Crystal & Functional & Oxygen coverage [ML] \\
\hline
oxygen adsorbed on a single atomic layer of ruthenium on platinum (111) after a dose of 24 langmuir of O$_2$ at 350 kelvin & kinetic Monte Carlo on BEEF-vdW (VASP, hop ceiling: 10) & 0.71 \\